compound; symmetry; functional; spin-phonon shift at Γ [cm⁻¹]; lowest optical vibration at Γ in either order [cm⁻¹]
Fe2O3; Pna21; r²SCAN+U; 54; 72